Simulation summary

Task: estimate the r2SCAN with the RPA's correction result for a neutral carbon monovacancy ($\mathrm{V_{C}}$) in TaNbC [P3m1].
Answer: RPA-corrected carbon vacancy formation energy 3.43 eV